Within GGA-PBEsol, ordered LiTa0.5Nb0.5O3 (space group R-3) ((0001) in-plane biaxial strain of +1%) is found to have a calculated band gap of 2.83 eV. Within GGA-PBEsol, Ce1 Cu2 Ge1 Si1 (space group I4mm) ((100) in-plane biaxial strain of -0.8%) is found to have a calculated band gap of 0.00 eV. Within HSE03, H4 K2 Na2 S3 Se1 (space group Cm) (+2.25% shear, axes [100] and [010]) is found to have a calculated band gap of 3.72 eV. Ga2 N3 Sc1 (space group P3m1) (at the lattice parameters of Ga2AlN3) was studied in GW (G0W0 from PBE), where its calculated band gap equals 3.76 eV. Se2 Ta1 Te2 Ti1 (space group Pm) was studied in GGA-PBEsol, where its calculated band gap equals 0.00 eV. Within GW (G0W0 from PBE), O1 Se1 Zr1 (space group F-43m) is found to have a calculated band gap of 1.36 eV. Within HSE06@PBE, paraelectric LiNbO3 (space group R-3c) is found to have a calculated band gap of 4.45 eV. Experiment gives LiNbO3 (R3c) an optical gap of 3.7 eV (298 K). Within GGA-PBEsol, Co1 Ir1 Ni2 Si4 (space group Pm) ((001) in-plane biaxial strain of +3%) is found to have a calculated band gap of 0.00 eV.